Simulation summary

monoclinic HfO2 in P21/c, C on O's site next to Sc on Hf's site, charge +3, on the O site with 3 Hf at 2.04 to 2.14 Å | DFT-r2SCAN | Bader charge of one O atom 3.9 Å from the defect center -1.30 e | Bader charge of one O atom 4.0 Å from the defect center -1.34 e | Bader charge of one Hf atom 4.1 Å from the defect center 2.65 e